Simulation summary

| Crystal | System | Theory | Energy of mixing from SnBiSbTe4 and SnScSbTe4 as such sheets [meV/atom] |
|---|---|---|---|
| BiScSn2Sb2Te8 | freestanding sheet | PBEsol | 2.555 |